First-principles data

- tetragonal NbRhCo2 intermetallic (P4/mmm, #123), neutral v_Rh, vs. pure elements, 32 atoms/cell: r2SCAN formation enthalpy 2.87 eV